{"compound": "TaTi5Pt2", "space_group": "P-4m2", "method": "r2SCAN-L", "remark": "doubtful: it includes the strain energy of another functional's geometry", "energy of formation [eV/atom]": -0.58}
{"compound": "Hf2Al2C3", "space_group": "C2/m", "method": "AM05", "remark": "doubtful: it includes the strain energy of another functional's geometry", "energy of formation [eV/atom]": -0.38}
{"compound": "K2O", "space_group": "P42/mnm", "method": "DFT-PBEsol", "energy of formation [eV/atom]": -1.03, "experimental value": "K2O (anti-fluorite, Fm-3m): formation enthalpy = -86.4 kcal/mol, or -1.25 eV/atom (298 K)"}
{"compound": "ZnSc2O", "space_group": "R-3m", "method": "DFT (LDA)", "energy of formation [eV/atom]": -1.84}